r2SCAN predicts that tetragonal MgH₂(001) surface (9.0 Å thick film) has an ionization energy of 5.74 eV.
RPBE gives a (110) slab of RbBr (rubidium bromide) (space group No. 221) (16.8 Å thick film) an ionization energy of 5.11 eV.
LDA gives the (010) surface of AlB2N3 (space group Cm) (6.6 Å film) an ionization energy of 5.26 eV.
PBE gives the (11-20) surface of SnGe (space group R-3m) (8.8 Å film, hydrogen-capped) an ionization energy of 4.54 eV.